With r2SCAN meta-GGA, we obtain for Rb2CrTe3O12 [R-3m] a formation energy per atom of -1.48 eV/atom.
With r2SCAN meta-GGA, we obtain for BaMo2O8Sr [I-4m2] a formation energy per atom of -2.72 eV/atom.
Calculations on Ga2MgMnRu4 [P4/mmm] with r2SCAN meta-GGA yield a formation energy per atom of -0.23 eV/atom.
With r2SCAN meta-GGA, we obtain for ScMg2Ag2 [Cmmm] a formation energy per atom of -0.14 eV/atom.
Calculations on AlLaPtSi2 [I4mm] with r2SCAN meta-GGA yield a formation energy per atom of -0.88 eV/atom.
With r2SCAN meta-GGA, we obtain for CrMnMoTi [F-43m] a formation energy per atom of 0.04 eV/atom.
Calculations on Li2Na3NpO6 [C2/m] with r2SCAN meta-GGA yield a formation energy per atom of -2.34 eV/atom.
With r2SCAN meta-GGA, we obtain for Sr2Pd4Ge3Bi [P-4m2] a formation energy per atom of -0.67 eV/atom.
With r²SCAN+U+rVV10, we obtain for Br6Ga2InTi [P-1] a formation energy per atom of -0.90 eV/atom.
With r²SCAN+rVV10, we obtain for Bi3Eu4 [I-43d] a formation energy per atom of -1.14 eV/atom.
Calculations on Zr3Ir2PdZn2Al [Amm2] with r2SCAN meta-GGA yield a formation energy per atom of -0.81 eV/atom.
With r2SCAN meta-GGA, we obtain for GaMg3Sr2 [R-3m] a formation energy per atom of -0.19 eV/atom.
With r²SCAN+rVV10, we obtain for GeSnTe2Y4 [I-4m2] a formation energy per atom of -1.33 eV/atom.
With r2SCAN meta-GGA, we obtain for AgMg5 [Cm] a formation energy per atom of -0.05 eV/atom.
With r2SCAN meta-GGA, we obtain for C3OSe3Y8 [R-3m] a formation energy per atom of -1.51 eV/atom.
Calculations on GaGeNi14 [P4/mmm] with r2SCAN meta-GGA yield a formation energy per atom of -0.10 eV/atom.